Simulation summary

orthorhombic SrAgGe<sub>3</sub> (space group Fmm2, #42) | WC | volume: 22 Å³/atom